Calculated properties

r²SCAN+rVV10 gives the reaction NH2* + aniline → NHPh* + NH3 (surface group's replacement) on α-cristobalite SiO$_2$(101) with NH$_2$ at an areal density of 4.9 × 10¹⁴ cm⁻² (1.63 nm² cell) (remark: the surface is metastable, as it has a lower form) a highest occupied orbital energy E$_{HOMO}$ of the unreacted slab (vacuum level at zero) of -5.93 eV, a pre-reaction slab LUMO (vs. vacuum) of -0.50 eV, a top of the slab's occupied states referenced to vacuum after the step once any gaseous product has left of -5.04 eV and a vacuum-aligned lowest empty level of the slab after reaction and purge of any gaseous product of -0.91 eV.
r²SCAN + T-matrix and Boltzmann transport gives F on O's site in wurtzite ZnO [P63mc] (charge +1, no free-carrier scattering, 1e20 defects/cm³, 300 K, relaxation-time approximation) (remark: this method missed its lab check on dopants that give free carriers; the defect's scattering is probably a little low) a frequency below which phonons carry 50% of the heat of 2.0 THz and a phonon mean free path ℓ at which the normalised accumulated κ is 50% of 140 nm.
HSE06 gives amorphous indium gallium oxide (In:Ga = 2:1 in atomic ratio) with interstitial oxygen (mean over sites) (remark: a learned potential made the glass; not checked against measurements, and a related check on crystals missed) a transition level (0/2-) above E$_v$ of 1.66 eV.
transition-state theory on r²SCAN+rVV10 predicts that Mo(C6H6)2 adsorbed on clean Mo(110) surface (1.12 nm² cell, gas at 10 Pa) (remark: a structure isn't fully relaxed; crowded by its periodic images; the adsorbed molecule has a nearly broken bond) has a log10 of the equilibrium fractional coverage of the molecular (non-dissociated) precursor state at 250 °C, ignoring its reactions of 0.0.
r²SCAN on r²SCAN+rVV10 geometries gives the reaction Zn-O + H2O → Zn-OH + H-O of one molecule with one Zn-O bond in amorphous Zn2SiO4 (at the bond with the lowest transition state found) (remark: barely checked against measurements; a learned potential made the glass; probably about 0.2 eV too low, to judge by coupled cluster on molecules; the search is unsure in glasses with a metal; the molecule may have easier ways to react; the attacked bond doesn't fully break; includes the molecule's move from another atom, where it may react more easily) an activation barrier ΔE‡ referenced to the molecule's most stable precursor state at the bond of 0.26 eV.
DD-r²SCAN predicts that Rh$_{\mathrm{Hf}}$ in monoclinic HfO$_2$ (net spin 3 μB at charge +2 and 2 μB at charge +1) (remark: the same atoms are lower as another defect; the spin is unsure; a lower electronic state was found; the host also self-traps holes; from an extrapolated curve; such barriers missed their lab check, and real ones can be far lower) has a classical hole-capture energy barrier from the crossing of the configuration-coordinate curves, initial charge +1 of 0.02 eV and a Marcus activation energy for hole capture by the defect in charge state +1 of 0.03 eV.
binary-encounter-Bethe (BEB) theory on Hartree-Fock orbitals with an ωB97M-V threshold gives gaseous MoF4 (name: molybdenum tetrafluoride) (remark: not checked against measurements; Hartree-Fock's electronic state may differ from DFT's) a total EI cross section (12 eV) of 0.127 Å², a total EI cross section (15 eV) of 0.327 Å², a total EI cross section (20 eV) of 0.862 Å², a total EI cross section (30 eV) of 3.11 Å², a total EI cross section (50 eV) of 5.60 Å² and a total EI cross section (70 eV) of 6.76 Å².
rev-vdW-DF2 predicts that the Si$_3$H$_8$* fragmentation step giving SiH$_3$SiH$_2$* + SiH$_3$* on a CoSi$_2$(110) slab with an Co/Si mixed termination (remark: this method missed its lab check; a lower path, on which other bonds change too, may exist; it probably has a faster way to split; only an estimate, as no saddle converged; a reactant or product has no intact minimum) has an apparent activation energy relative to the gas-phase reactant of -0.30 eV.
r²SCAN with spin–orbit coupling predicts that LiMgAuSn [F-43m] (r2SCAN structure) (remark: the lattice has imaginary phonons at 295 K in one or more functionals) has a ballistic conductance per unit area across the (001) plane of 0.213 ×10¹⁵ S/m², a ballistic conductance per unit area across the (110) plane of 0.218 ×10¹⁵ S/m² and a ballistic conductance per unit area across the (111) plane of 0.223 ×10¹⁵ S/m².
scalar-relativistic CCSD(T) gives an isolated neutral V–Y atom pair (lowest electronic state found, relative to the separate atoms) (remark: not checked against measurements) an E$_{int}$ at R = 0.35 Å of 4216.0 eV, an E$_{int}$ at R = 0.4 Å of 2896.4 eV, an E$_{int}$ at R = 0.45 Å of 2067.7 eV, an E$_{int}$ at R = 0.5 Å of 1522.1 eV, an E$_{int}$ at R = 0.6 Å of 870.0 eV and an E$_{int}$ at R = 0.7 Å of 519.1 eV.
r²SCAN+rVV10 predicts that Li and B co-doped wurtzite ZnO (25% and 25% of cation sites, respectively) (stress-free, one quasi-random Zn24Li12B12O48 cell) has an effective coordination number around O of 1.9 and a mean bond length around O of 1.555 Å.
ωB97X-D3(BJ) gives the gas-phase oxidative addition Mo(CH2CHCH2)Cp(CO) + Si2H6 → Mo(CH2CHCH2)(SiH3)2Cp(CO) a product Si-Si distance (bond broken in the reaction) of 4.60 Å, a Mayer bond index of the former Si–Si bond in the product of 0.00, a new Mo–Si bond length in the product of 2.52 Å, a Mayer bond order of the new Mo-Si bond in the product of 0.81 and a Hirshfeld charge on Mo in the product of 0.32 e.
r²SCAN on HSE06 geometries gives V$_{\mathrm{P}}$ in zinc-blende GaP (charge +2, spin 1/2, about C3v symmetry, nucleus: P with 4 Ga at 2.35 to 2.37 Å, 5.77 Å from the atom with the most spin, mean of 6 alike) (remark: this charge is never the stable one; the isotropic part lacks core polarization) an isotropic hfcc a(³¹P) of 14.1 MHz and a dipolar ³¹P hyperfine coupling T (A∥ = A$_{iso}$ + 2T) of 1.30 MHz.
ωB97M-V//ωB97X-D3(BJ) gives gaseous SrMe (name: methylstrontium) a contribution of strontium 5s atomic orbitals to the molecular orbital holding the excess electron in the relaxed anion of 80 %, a contribution of carbon 2p atomic orbitals to the molecular orbital holding the excess electron in the relaxed anion of 5 %, an excess-electron orbital weight outside the occupied free-atom shells (relaxed anion) of 12 % and an excess-electron orbital RMS radius (optimised anion) of 3.2 Å.
r²SCAN + Boltzmann transport with a constant mean free path predicts that Hf$_5$Pd$_9$P$_7$ [Amm2] (r2SCAN structure, axes a < c < b) (remark: this method missed its lab check; the bands' parts of the mean Hall coefficient nearly cancel, so unequal scattering could change even its sign; so anisotropic that a polycrystal's value can lie far from the mean) has an ordinary Hall effect (OHE) coefficient in a weak a-axis magnetic field at 295 K (negative for electrons) of -12.4 ×10⁻¹⁰ m³/C, an ordinary low-field Hall coefficient R$_H$ for B ∥ b at 295 K (negative for electrons) of 5.32 ×10⁻¹⁰ m³/C, a low-field ordinary Hall coeff. (295 K, B ∥ c, n-type negative) of 19.4 ×10⁻¹⁰ m³/C and a low-field ordinary Hall constant at 295 K, averaged over field directions (positive if hole-like) of 4.11 ×10⁻¹⁰ m³/C.
rev-vdW-DF2 predicts that the reaction Mo(NH)F3* → Mo(NH)F2* + F* on Mo/N-terminated β-Mo2N(001) (remark: this method missed its lab check) has a transition-state energy relative to the adsorbed reactant of 1.03 eV.